DFT results

We ran rev-vdW-DF2 on the band of the Ge-P stretch of PH2 bonded to Ge (one mode per cell) at the reacting site after the step PH3(g) → PH2* + H* (at two bonded surface atoms (bare Ge and bare Ge)) on Ge(110) with adsorbed H covering the rest of the surface (1.4 nm² per periodic cell) (remark: the product may have lower forms) and found that its harm. freq. is 321 cm-1. We ran r²SCAN on Ir on Ru's site in Ru [P63/mmc] (remark: not checked against measurements) and found that its dissolution energy of Ir, referenced to bulk Ir is -0.26 eV. When Lu(Hf) in HfO2 [Pca21, orthorhombic] (spin-1/2 center with charge 0 and roughly C1 symmetry) is calculated with HSE06 (remark: a lower, rearranged state exists; the defect's images may have set the spin's place; the electron may be partly the host's own), the total spin population on the Hf atoms is -0.04 electrons, the total spin population on the Lu atoms is 0.01 electrons and the total spin population on the O atoms is 1.04 electrons. When an F atom (bonded to C; F-C 1.31 Å; one of 2 alike) of intact adsorbed hexafluorobutadiene on pristine MgO (100) facet (coverage 0.71 × 10¹⁴ cm⁻²) is calculated with HSE06 ΔSCF on r2SCAN+rVV10 geometries (remark: its lab check passed, but had no case like this; at best metastable, as a reacted form is lower), the E_B(F 1s) (adsorbate-free surface E_vac = 0, calibrated to one experimental line) is 692.77 eV. When Si–O bond cleavage in SiF3-OSi(OH)3 (a cluster model of SiO2) by OH⁻ in aqueous solution (6 additional explicit water molecules, 1 M etchant, associative mechanism) is calculated with LC-ωPBE-D3(BJ)/SMD//B3LYP-D4 (remark: this method missed its lab check), the Gibbs free energy barrier at 25 °C (largest rise from the reactants or any preceding minimum) is 52.1 kJ/mol and the log10 of the Eyring rate constant per bond (s⁻¹) at 25 °C and 1 M etchant is 3.7. We ran RPBE//r2SCAN+rVV10 on the reaction PH2C(CH3)3(g) → PHC(CH3)3* + H* (dissociative adsorption) at the two atoms of one dimer (bare As and bare As) on clean GaAs(001)-β2(2×4) (top-layer dimer, 2.55 nm² cell) (remark: r2SCAN+rVV10 missed its lab check on barriers; the adsorbed state is at another site) and found that its energy barrier measured from the adsorbed state is 1.50 eV. We ran r²SCAN on a Ca(Zr)-Vac(O) pair in m-ZrO2 (ground-state structure at each charge state q) (remark: not checked against measurements) and found that its V_rel (q = -1, E_F = VBM) is 6.6 Å³ and its charge-state -1 relaxation volume, Fermi level pinned to the conduction band edge is 6.5 Å³. When an ordered monolayer of the phosphonic acid C10H6F17O3P (R-PO(OH)2 → RPO3* + H2, R = 1H,1H,2H,2H-perfluorodecyl) on bare Au(111) (2.29 molecules per nm², 1 per cell) is calculated with optB88-vdW on rev-vdW-DF2 geometries (remark: not checked against measurements; without the herringbone reconstruction), the per-molecule reaction energy ΔE_r (from the uncoated surface and gaseous reactant, ΔE_r < 0 favorable) is 0.10 eV. We ran r²SCAN on polar orthorhombic (space group No. 29) HfO2 with Ca on 3.12% of cation sites, compensating V_O on 1.56% and uncompensated V_O on 3.12% of O sites (no applied stress, random alloy modelled by one Hf31CaO61 SQS, single-domain, axis convention: 1 the longest axis, 3 parallel to P on the fluorite-referenced branch) (remark: not checked against measurements) and found that its piezoelectric constant e33 is -1.34 C/m2, its piezoelectric constant e31 is -1.50 C/m2, its piezoelectric constant e32 is -1.33 C/m2, its piezoelectric constant e15 is -0.25 C/m2 and its piezoelectric constant e24 is 0.55 C/m2. When an H atom (neighbours Ga at 1.51 Å (which has 3 O); nearest O at 2.65 and 2.67 Å; H at 2.10 Å) at an O vacancy holding two H (charge 0; as two H on metals; the missing O was bonded to 1 In and 2 Ga; nearest metals Ga at 2.1 Å, In at 2.1 Å, Ga at 2.4 Å, Ga at 3.2 Å and In at 3.7 Å) in amorphous phase of In-Ga-Zn-O with 3:2:1 cation stoichiometry is calculated with LAK on r2SCAN geometries (remark: such values missed their lab check, which had only other elements; a learned potential made the glass), the ²H C_Q is 0.090 MHz and the electric field gradient asymmetry parameter is 0.03. We ran optB86b-vdW on r2SCAN geometries on Sc migration by the vacancy mechanism in CoSi2 [Fm-3m] (starting from Sc on Co's site and a vacancy of Co, whose lowest pair has Sc moved to Si's site) (remark: not checked against measurements; the host rearranges differently round the pair and the lone vacancy) and found that its vacancy–solute binding energy, positive for attraction is 1.47 eV. We ran HSE06 on Zn on Sn's site next to interstitial H in rutile SnO2 [P42/mnm] (charge 0, spin 1/2, about C1 symmetry, nucleus: O with 2 Sn at 2.15 to 2.16 Å and 1 Zn at 2.35 Å, with the most spin) and found that its p contribution to the site's PAW-sphere spin magnetisation is 0.729 electrons. We ran DD-r2SCAN on Ag(Si) in α-quartz SiO2 (total magnetization (μB): 0 for q = -1, 1 for q = -2) (remark: a lower electronic state was found; such values missed their lab check) and found that its E_rel (q = -1, from the q = -2 geometry) is 1.46 eV and its E_rel (q = -2, from the q = -1 geometry) is 1.80 eV. We ran HSE06 (partly with r2SCAN force constants) + T-matrix and Boltzmann transport on N(i) in bixbyite In2O3 (defect charge +3, carrier-phonon scattering not included) (remark: the same calculation in r2SCAN missed its lab check on dopants that give free carriers; the defect's scattering is probably a little low; rough, as an atom is too loosely held to be harmonic) and found that its defect concentration at which κ_latt(300 K) is 10% below its defect-free value is 2.7e+19 cm^-3 and its defect concentration at which κ_latt(300 K) is 50% below its defect-free value is 4.8e+20 cm^-3. When an extra W atom in hydrogenated amorphous silicon, with 10% H (Fermi level at mid-gap) is calculated with DD-PBE0 on r2SCAN geometries (remark: not checked against measurements; a learned potential made the glass; no lower charge was tried), the equilibrium charge state is 0.00 e. When the gas-phase reaction of TaBr5 with HN(CH3)2 to form Ta(N(CH3)2)Br4 by proton transfer and HBr elimination is calculated with r2SCAN-D4//ωB97X-D3(BJ) (remark: the same calculation in ωB97M-V missed its lab check on transition metals' reaction enthalpies), the reaction enthalpy ΔH_r (298 K) is 2.8 kJ/mol. When a Cl atom (in AlCl2; bonded to Al, and to Pt of the surface) of the adsorbed product of the step AlCl3 → AlCl2* + Cl* on adsorbate-free Pt (111) facet (coverage 0.94 × 10¹⁴ cm⁻²) is calculated with PBEsol ΔSCF on r2SCAN+rVV10 geometries (remark: its lab check passed, but had no case like this; the program warned about the relaxation's electronic state; the product may have lower forms), the Cl 2p3/2 core-level binding energy (CLBE, Fermi-level reference, aligned to one measured peak) is 198.16 eV. We ran r2SCAN on HSE06 geometries on an O(P)-Si(Ga) pair in zinc-blende GaP [F-43m, cubic] (charge +1, spin 1/2, about Cs symmetry, nucleus: P with 4 Ga at 2.33 to 2.38 Å, 2.33 Å from the atom with the most spin, mean of 2 alike) (remark: this charge is never the stable one; the isotropic part lacks core polarization) and found that its isotropic ³¹P hyperfine coupling constant is 37.8 MHz and its ³¹P dipolar HFC A_dip (A∥ = A_iso + 2A_dip) is 9.67 MHz. When an In atom (with a share of the trapped electrons; neighbours O at 2.13, 2.19 and 2.25 Å; nearest metal Ga at 2.88 Å; 2.83 Å from the defect) at interstitial H (charge -1; as a hydroxyl; nearest metals Ga at 2.4 Å, Ga at 2.4 Å, In at 2.8 Å, Ga at 2.9 Å and Ga at 3.0 Å) in amorphous In-Ga-Zn oxide (In:Ga:Zn = 1:2:1) is calculated with r²SCAN (remark: not checked against measurements; a learned potential made the glass; it may ionize in a larger cell; metals trap two of the electrons, and in HSE06 such forms are almost never as stable as charge +1; includes a lasting rearrangement of the glass; without the cell's charged background, about 0.2 eV higher per unit of positive charge; with the core hole its sign may differ), the initial-state ΔBE(In 1s) vs. the In mean in the defect-free film is -0.12 eV and the initial-state chemical shift of the In 1s XPS binding energy from the same atom's defect-free value is -0.14 eV. When the rupture of the B–O bond of B(OH)2-OSi(OH)3 (a molecular model of borosilicate glass) by the OH⁻ anion in water (no added explicit waters, c(etchant) = 1 mol dm⁻³, via an associative pathway) is calculated with r2SCAN-D4/SMD//B3LYP-D4 (remark: this method missed its lab check; the change with temperature is unreliable; with so few waters the barrier may be far off), the log10 of the Eyring rate constant per bond (s⁻¹) at 80 °C and 1 M etchant is 4.9. When a La(Al)-Cu(i) pair in corundum (Al2O3) (charge 0, spin 1/2, about C1 symmetry, nucleus: O with 4 Al at 1.85 to 1.99 Å, 2.4 Å from the atom with the most spin) is calculated with r2SCAN on HSE06 geometries (remark: this charge is never the stable one; in a test radical the isotropic part was over 25% off the all-electron value), the isotropic ¹⁷O hyperfine constant A_iso is -71.0 MHz and the anisotropic ¹⁷O hyperfine coupling constant b (A∥ = a + 2b) is -8.10 MHz. When the band of the O-H stretch of hydrogen-bonded OH bonded to Ga (one mode per cell) at the reacting site before the step O-HfCl3* + H2O → O-HfCl2(OH)* + HCl (earlier: HfCl4 binds at O-H and loses Cl as HCl) on a-InGaZnO4 surface at a coverage of 6.9 OH/nm² (1.2 nm² per periodic cell) is calculated with r2SCAN+rVV10 (remark: such values missed their lab check in r2SCAN+rVV10; one small patch, and a learned potential made the glass; other bonds also changed, which the equation doesn't show), the harm. freq. is 3653 cm-1 and the harmonic frequency ω of the deuterated analog (D for H) is 2659 cm-1. When an O atom (bonded to 2 In and 2 Zn; 3.22 Å from the defect) (the lower in shift of 2 such) at an O vacancy holding two H (charge 0; as two H on metals; the missing O was bonded to 2 In and 1 Zn; nearest metals Zn at 2.0 Å, In at 2.1 Å, Zn at 2.9 Å, In at 3.1 Å and Zn at 3.4 Å) in amorphous phase of In-Ga-Zn-O with 2:1:2 cation stoichiometry is calculated with r²SCAN (remark: not checked against measurements; a learned potential made the glass; includes a lasting rearrangement of the glass; with the core hole its sign may differ), the initial-state ΔBE(O 1s) vs. the O mean in the defect-free film is -0.15 eV and the initial-state chemical shift of the O 1s XPS binding energy from the same atom's defect-free value is 0.15 eV. When HCO on Mo(321) with 10.8 preadsorbed F atoms per nm² (slab cell with a surface area of 1.11 nm²) is calculated with rev-vdW-DF2 (remark: the layer rearranges into a higher form than its reference, and a lower one may exist), the closest C(ads)–Mo(surf) contact is 2.13 Å, the closest O(ads)–Mo(surf) contact is 2.07 Å, the C-H bond length of the adsorbed species is 1.11 Å and the C-O bond length of the adsorbed species is 1.38 Å.